First-principles data

Formula & System & Theory & Result \\
\hline
Ni3Rh2 & (0001) film, slab thickness ca. 10 Å, Miller indices {111} in the underlying cubic lattice, Pt substitution at the outermost Ni positions & DFT (r2SCAN) & computed band gap 0.0 eV \\
F8HfSn2 & tin-site lead in a sheet, sublattice concentration 1/8 & DFT-PBEsol & substitution energy -0.1 eV \\